First-principles data

SnCuPF (space group P4/mmm) / revPBE (remark: doubtful: it includes the strain energy of another functional's geometry) / formation energy from the elements: -0.61 eV/atom
Si3Ge3N8 (space group C2) / DFT (PBEsol) / formation energy from the elements: -0.62 eV/atom
ZrTiTe<sub>2</sub>Se<sub>2</sub>, nanosheet / DFT-LDA (remark: doubtful: it includes the strain energy of another functional's geometry) / formation energy from the elements: -0.91 eV/atom
ZrO<sub>2</sub> (space group P4<sub>2</sub>/nmc) / DFT (PBE) / formation energy from the elements: -3.42 eV/atom [experiment: ZrO2 (monoclinic, P21/c): formation enthalpy -258.1 kcal/mol]
YLuCl<sub>6</sub> (space group C2), nanosheet, 1 layer thick / vdW-DF-cx (remark: doubtful: it includes the strain energy of another functional's geometry) / formation energy from the elements: -2.47 eV/atom
Hf<sub>6</sub>SnSiO<sub>16</sub> (space group C2/m) / RPBE (remark: doubtful: it includes the strain energy of another functional's geometry) / formation energy from the elements: -2.88 eV/atom
Zn<sub>6</sub>SeS<sub>2</sub>Te<sub>3</sub> (space group P31m) / PET-MAD-S 1.6 (machine-learned potential) / formation energy from the elements: -0.72 eV/atom
Sn<sub>2</sub>Si<sub>3</sub>Ge<sub>5</sub> (space group C2) / PBE+D3(BJ) (remark: doubtful: it includes the strain energy of another functional's geometry) / formation energy from the elements: 0.04 eV/atom
Ge2SSe (space group P21/m) / DFT-LDA / formation energy from the elements: -0.29 eV/atom
Ga<sub>3</sub>As<sub>2</sub>N (space group Cmc2<sub>1</sub>) / DFT (PBEsol) / formation energy from the elements: -0.30 eV/atom
TaTiSi<sub>4</sub> (space group F222) / DFT (PBEsol) / formation energy from the elements: -0.62 eV/atom
AuCuSn<sub>2</sub> (space group P3m1) / DFT (PBE) / formation energy from the elements: -0.04 eV/atom